DFT results

compound, space group, case, theory, energy of the first inflection in the sulfur K-edge XANES in the full core-hole (FCH) approximation [eV], energy of the first absorption maximum at the sulfur K edge in the full-core-hole (FCH) approximation [eV], absorption cross-section at the first S K-edge peak with a full core hole [Mb], energy of the strongest S K-edge peak (full core hole) [eV]
Ag2CdSiTe3S, Cm, "element: S, hole: whole", "r2SCAN, with a whole hole", 2471.0, 2473.8, 0.151, 2473.8
CdGaAsS, R3m, "element: S, hole: whole", "r2SCAN, with a whole hole", 2471.7, 2472.6, 0.166, 2472.6
BaPdS2, Cmcm, "element: S, hole: whole", "r2SCAN, with a whole hole", 2469.2, 2469.9, 0.086, 2474.9